DFT results

crystal  theory  remark  result
Cmcm Sr2Ta2O7(010) on I-42m Cu2ZnGeSe4(101)  r2SCAN+rVV10 with HSE06 band edges  -  valence band offset ΔEv (positive if lower in Cu₂ZnGeSe₄) -2.50 eV; conduction band offset ΔEc (positive if lower in Cu₂ZnGeSe₄) 1.06 eV
Pnma MoO3(100) on P42/nmc ZrO2(100)  r2SCAN+rVV10 with HSE06 band edges  -  valence band offset ΔEv (positive if lower in ZrO₂) -1.88 eV; conduction band offset ΔEc (positive if lower in ZrO₂) -4.37 eV
rhombohedral Ba₂BiSbO₆(0001)/trigonal HfS₂(0001)  r2SCAN+rVV10 with HSE06 band edges  -  valence band offset ΔEv (positive if lower in HfS₂) 1.53 eV; conduction band offset ΔEc (positive if lower in HfS₂) 2.39 eV
R-3m GaGeTe(0001) on R-3m La2GeI2(0001)  r2SCAN+rVV10 with HSE06 band edges  -  valence band offset ΔEv (positive if lower in La₂GeI₂) 0.645 eV; conduction band offset ΔEc (positive if lower in La₂GeI₂) 0.813 eV
trigonal SnSe₂(0001)/corundum-type Mg₄Nb₂O₉(0001)  r2SCAN+rVV10 with HSE06 band edges  -  valence band offset ΔEv (positive if lower in Mg₄Nb₂O₉) -0.0671 eV; conduction band offset ΔEc (positive if lower in Mg₄Nb₂O₉) -4.04 eV
trigonal Er₂O₂Se(011̄1)/cubic LiBr(100)  r2SCAN+rVV10 with HSE06 band edges  4f levels left out  valence band offset ΔEv (positive if lower in LiBr) 1.62 eV; conduction band offset ΔEc (positive if lower in LiBr) -1.54 eV
mullite-type Bi₂Al₄O₉(010)/orthorhombic Bi₂SiO₅(100)  r2SCAN+rVV10 with HSE06 band edges  -  valence band offset ΔEv (positive if lower in Bi₂SiO₅) -0.967 eV; conduction band offset ΔEc (positive if lower in Bi₂SiO₅) -0.845 eV
rhombohedral LiRhO₂(101̄4)/cubic InP(100)  r2SCAN+rVV10 with HSE06 band edges  -  valence band offset ΔEv (positive if lower in InP) -0.874 eV; conduction band offset ΔEc (positive if lower in InP) 1.13 eV
α-Mg₃Sb₂(0001)/orthorhombic Sr₂Ta₂O₇(010)  r2SCAN+rVV10 with HSE06 band edges  -  valence band offset ΔEv (positive if lower in Sr₂Ta₂O₇) 4.32 eV; conduction band offset ΔEc (positive if lower in Sr₂Ta₂O₇) 0.484 eV
cubic InP(110)/tetragonal BaO₂(110), lattice match 2  r2SCAN+rVV10 with HSE06 band edges  -  valence band offset ΔEv (positive if lower in BaO₂) 1.45 eV; conduction band offset ΔEc (positive if lower in BaO₂) -1.03 eV
orthorhombic TlAgTe(101)/tetragonal SnO₂(101)  r2SCAN+rVV10 with HSE06 band edges  -  valence band offset ΔEv (positive if lower in SnO₂) 2.86 eV; conduction band offset ΔEc (positive if lower in SnO₂) 0.889 eV
TiO₂(101) [I4₁/amd]/rhombohedral TlErS₂(0001)  r2SCAN+rVV10 with HSE06 band edges  4f levels left out  valence band offset ΔEv (positive if lower in TlErS₂) -3.55 eV; conduction band offset ΔEc (positive if lower in TlErS₂) -1.77 eV
rhombohedral NaTmS₂(0001)/cubic CaS(100), lattice match 2  r2SCAN+rVV10 with HSE06 band edges  4f levels left out  valence band offset ΔEv (positive if lower in CaS) 0.897 eV; conduction band offset ΔEc (positive if lower in CaS) 0.669 eV
Pnma SrZnO2(001) on P-3m1 La2O3(0001)  r2SCAN+rVV10 with HSE06 band edges  -  valence band offset ΔEv (positive if lower in La₂O₃) 0.143 eV; conduction band offset ΔEc (positive if lower in La₂O₃) -1.28 eV
tetragonal Si₃Ge(112) [diamond structure (110)]/rhombohedral KLuS₂(101̄4)  r2SCAN+rVV10 with HSE06 band edges  -  valence band offset ΔEv (positive if lower in KLuS₂) 1.56 eV; conduction band offset ΔEc (positive if lower in KLuS₂) -0.899 eV
cubic Si(110)/cubic AlSb(110)  r2SCAN+rVV10 with HSE06 band edges  -  valence band offset ΔEv (positive if lower in AlSb) 0.228 eV; conduction band offset ΔEc (positive if lower in AlSb) -0.211 eV
P63/mmc SrIn2P2(0001) on R-3c Al2O3(0001)  r2SCAN+rVV10 with HSE06 band edges  -  valence band offset ΔEv (positive if lower in Al₂O₃) 2.95 eV; conduction band offset ΔEc (positive if lower in Al₂O₃) -4.24 eV
monoclinic LaNbO₄(221̄)/tetragonal SrMoO₄(112)  r2SCAN+rVV10 with HSE06 band edges  -  valence band offset ΔEv (positive if lower in SrMoO₄) 0.692 eV; conduction band offset ΔEc (positive if lower in SrMoO₄) 0.771 eV
tetragonal InGaP₂(100) [zincblende (110)]/cubic ZnSe(110)  r2SCAN+rVV10 with HSE06 band edges  -  valence band offset ΔEv (positive if lower in ZnSe) 0.586 eV; conduction band offset ΔEc (positive if lower in ZnSe) 0.0245 eV
I4/mmm Ba2PbO4(001) on Fd-3m Ge(100)  r2SCAN+rVV10 with HSE06 band edges  -  valence band offset ΔEv (positive if lower in Ge) -2.66 eV; conduction band offset ΔEc (positive if lower in Ge) -0.925 eV
chalcopyrite MgGeAs₂(110)/tetragonal BaTiO₃(110)  r2SCAN+rVV10 with HSE06 band edges  -  valence band offset ΔEv (positive if lower in BaTiO₃) 3.27 eV; conduction band offset ΔEc (positive if lower in BaTiO₃) 1.50 eV
trigonal Se(101̄0)/orthorhombic Si₂N₂O(100), lattice match 4  r2SCAN+rVV10 with HSE06 band edges  -  valence band offset ΔEv (positive if lower in Si₂N₂O) 2.72 eV; conduction band offset ΔEc (positive if lower in Si₂N₂O) -2.35 eV
cubic PtP₂(110)/orthorhombic MgGeN₂(010)  r2SCAN+rVV10 with HSE06 band edges  -  valence band offset ΔEv (positive if lower in MgGeN₂) 1.76 eV; conduction band offset ΔEc (positive if lower in MgGeN₂) -0.650 eV
orthorhombic CsS(011)/cubic ZnS(110)  r2SCAN+rVV10 with HSE06 band edges  -  valence band offset ΔEv (positive if lower in ZnS) 2.58 eV; conduction band offset ΔEc (positive if lower in ZnS) 1.88 eV